Computed values

GFN1-xTB (tight binding) run on TiSi5N8 (space group I-4) finished: theoretical smallest direct gap = 1.367 eV
DFT (LDA) run on trigonal Cd3SeTe2 (space group P3m1), P = 6 GPa (remark: without LO-TO splitting) finished: highest zone-center phonon frequency = 215 cm⁻¹
DFT-HSE06 run on rhombohedral CuInAsCl (space group R3m) finished: theoretical smallest direct gap = 1.151 eV
PBE+U run on orthorhombic BaGd2Te4 (barium gadolinium telluride) (space group Pnma) finished: formation energy = -1.79 eV per atom
DFT (LDA) run on tetragonal ZrOS (space group P4/nmm) (remark: without LO-TO splitting) finished: highest zone-center phonon frequency = 585 cm⁻¹
DFT-PBE run on orthorhombic PdNiSi2 (palladium nickel silicide) (space group Pmc2_1), under biaxial strain of -3% in the (100) plane finished: density of states within about 0.2 eV of the Fermi level = 0.239 states/eV per atom, energy relative to the unstrained cell = 14.89 meV/atom, mean in-plane stress, positive in tension = -5.590 GPa
DFT-PBE run on rhombohedral Na2TaNbO6 (sodium tantalum niobium oxide) (space group R-3), under uniaxial strain of -3% in the [0001] direction finished: mean electron effective mass = 0.51 electron masses
DFT-PBE run on Li2TaSbO6 (space group R-3) finished: mean electron effective mass = 0.63 electron masses
DFT-PBEsol run on cubic NiCo3 intermetallic (space group Pm-3m) finished: volume = 10.4 Å³ per atom
rigid-ion Morse (force field) run on monoclinic MgSiO3 (space group C2/m) finished: shear modulus (Hill average) = 81.20 GPa, Young's modulus (Hill average) = 205.2 GPa, Poisson's ratio (Hill average) = 0.264, longitudinal speed of sound in a polycrystal = 8.778 km/s, transverse speed of sound in a polycrystal = 4.973 km/s, elastic Debye temperature = 760.3 K [observed: MgSiO3 (bridgmanite, Pnma): longitudinal speed of sound = 10.94 km/s, transverse speed of sound = 6.69 km/s; MgSiO3 (enstatite, Pbca): Poisson's ratio = 0.22, Debye temperature = 731 K (298 K, from elastic constants, from room-temperature elastic moduli); MgSiO3 (perovskite, Pnma): shear modulus = 177 GPa (298 K, Brillouin scattering); MgSiO3 (phase not stated): Young's modulus = 90 GPa (ceramic)]
DFT-r2SCAN run on hexagonal V2SbTe (space group P-6m2) (remark: not the ground state) finished: net magnetic moment = 1.03 μB per atom
PET-OMat-S (machine-learned potential) run on monoclinic MgCd2ZnSe4 (magnesium cadmium zinc selenide) (space group Cm) finished: lowest optical phonon at the zone centre (negative if imaginary) = 40.54 cm⁻¹